First-principles data

Within r2SCAN+rVV10, the band of the bend of OH bonded to three La (the highest in wavenumber of 4 such; one mode per cell) at the reacting site before the step O-H* + O-HfCl3* → (O)2HfCl2* + HCl (earlier: HfCl4 binds at O-H and loses Cl as HCl) on hydroxylated hexagonal La₂O₃(0001) at a coverage of 10.0 OH per nm² (supercell cross-section 1.2 nm²) (remark: not checked against measurements; one of several forms of this termination) is found to have a surface-normal component of the infrared intensity per cell of 0.9 km/mol.
The reaction AlMe2(OiPr) → AlMe(OiPr)* + Me* (dissociative adsorption) on clean monoclinic ZrO₂ (1̄11) surface (slab area 1.33 nm² per cell) was studied in HSE06-D3(BJ)//r2SCAN+rVV10 (remark: r2SCAN+rVV10 missed its lab check on barriers), where its barrier height ΔE‡ referenced to the adsorbed reactant state equals 0.61 eV, its energy of the transition state with respect to the infinitely separated reactants equals -2.86 eV and its energy barrier in the reverse direction equals 0.34 eV.